Simulation summary

amorphous InGaZnO4 (cooled at 3 K/ps), In atom (neighbours O at 2.05, 2.16, 2.19 and 2.37 Å; nearest metal Zn at 2.95 Å; 2.04 Å from the defect) at an O vacancy holding one H (charge 0; as H on metal; the missing O was bonded to 1 In, 1 Ga and 1 Zn; nearest metals Ga at 2.0 Å, In at 2.0 Å, Zn at 2.1 Å, Zn at 2.8 Å and Ga at 3.0 Å) by LAK on r2SCAN geometries (remark: not checked against measurements; a learned potential made the glass; it may ionize in a larger cell; the isotropic part lacks core polarization; this form is never the stable one in HSE06) -> A_iso(¹¹⁵In) 1379 MHz, ¹¹⁵In hyperfine interaction along the principal axis of weakest coupling 1344 MHz, intermediate-magnitude principal value of the ¹¹⁵In hyperfine tensor 1347 MHz, ¹¹⁵In hyperfine interaction along the principal axis of strongest coupling 1447 MHz